First-principles data

HSE06 predicts that palladium at the silicon position (Pd_Si) in orthorhombic Si2CN4 in Aea2 has a highest stable charge of 1 e.
DD-RSH-CAM gives cerium at the zirconium position (Ce_Zr) in ordered Hf0.5Zr0.5O2 in P21 (an ordered alloy) (remark: a further charge may be stable; not checked against measurements) a highest stable charge of 0.00 e.
r²SCAN with HSE06 band edges gives an interstitial iron atom (Fe_i) in cubic ordered AlSb0.125As0.875 in F-43m (an ordered alloy) (remark: a lower state may be missing; a further charge may be stable; a charge may not be stable) a highest stable charge of 2 e.
HSE06 gives copper at the indium position (Cu_In) in tetragonal ordered In0.5Al0.5P in P-4m2 (remark: a further charge may be stable; this method missed its lab check) a highest stable charge of 0.00 e and a lowest stable charge of -2 e.
DD-RSH-CAM gives Pb on Mg's site in MgAl2O4 spinel in Fd-3m (remark: a further charge may be stable) a highest stable charge of 2 e and a lowest stable charge of 0.00 e.
DD-RSH-CAM gives beryllium at the arsenic position (Be_As) in monoclinic As2Se3 in C2/m (on the 4i site with 6 Se neighbours at a mean 2.68 Å) (remark: a charge may not be stable; this method missed its lab check) a highest stable charge of 1 e and a lowest stable charge of -1 e.
DD-RSH-CAM gives tellurium at the sulfur position (Te_S) in cubic ordered ZnSe0.25S0.75 in P-43m (an ordered alloy) (remark: a charge may not be stable; a further charge may be stable) a highest stable charge of 2 e and a lowest stable charge of 0.00 e.
DD-RSH-CAM gives silicon at the indium position (Si_In) in cubic ordered In0.25Al0.75As in P-43m (an ordered alloy) (remark: a further charge may be stable; this method missed its lab check) a highest stable charge of 1 e and a lowest stable charge of -1 e.
DD-RSH-CAM predicts that erbium at the molybdenum position (Er_Mo) in rhombohedral MoS2 (remark: this method missed its lab check) has a highest stable charge of 0.00 e.
DD-RSH-CAM gives lithium at the zinc position (Li_Zn) in zinc-blende ZnS in F-43m (remark: a lower state may be missing; a further charge may be stable; this method missed its lab check) a highest stable charge of 1 e and a lowest stable charge of -1 e.
HSE06 predicts that Ba on Dy's site in Dy2O3 in Ia-3 (on the 8a site with 6 O neighbours at a mean 2.28 Å) (remark: not checked against measurements) has a highest stable charge of 1 e and a lowest stable charge of -1 e.
HSE06 gives In on Ti's site in rhombohedral BaTiO3 in R3m (remark: not checked against measurements) a highest stable charge of 1 e and a lowest stable charge of -1 e.
r²SCAN with HSE06 band edges gives lanthanum at the aluminum position (La_Al) in cubic ordered In0.25Al0.75P in P-43m (an ordered alloy) a highest stable charge of 1 e and a lowest stable charge of 0.00 e.
DD-RSH-CAM gives indium at the zinc position (In_Zn) in orthorhombic ordered Mg0.5Zn0.5O in Pmc21 (an ordered alloy) (remark: a lower state may be missing; a further charge may be stable; this method missed its lab check) a highest stable charge of 1 e and a lowest stable charge of 0.00 e.
HSE06 gives an interstitial copper atom (Cu_i) in tetragonal ordered Mg0.5Zn0.5Se in P-4m2 (an ordered alloy) (remark: a lower state may be missing; this method missed its lab check) a highest stable charge of 1 e and a lowest stable charge of 0.00 e.
r²SCAN with HSE06 band edges gives boron at the oxygen position (B_O) in ordered inverse spinel Zn2SnO4 in P4122 (on the 8d site with 2 Zn + 2 Sn neighbours at a mean 2.11 Å) (remark: a lower state may be missing; a further charge may be stable) a highest stable charge of 5 e and a lowest stable charge of 2 e.
DD-RSH-CAM gives gadolinium at the zinc position (Gd_Zn) in cubic ordered Mg0.125Zn0.875Se in F-43m (an ordered alloy, on the 4b site with 4 Se neighbours at a mean 2.47 Å) (remark: this method missed its lab check) a highest stable charge of 1 e and a lowest stable charge of 0.00 e.
DD-RSH-CAM predicts that Ca on Ga's site in luzonite Ga3AlAs4 in P-43m (an ordered alloy) (remark: this method missed its lab check) has a highest stable charge of 0.00 e and a lowest stable charge of -1 e.
DD-RSH-CAM gives an interstitial potassium atom (K_i) in cubic ordered InAs0.25P0.75 in P-43m (an ordered alloy) (remark: a lower state may be missing; this method missed its lab check) a highest stable charge of 1 e and a lowest stable charge of 0.00 e.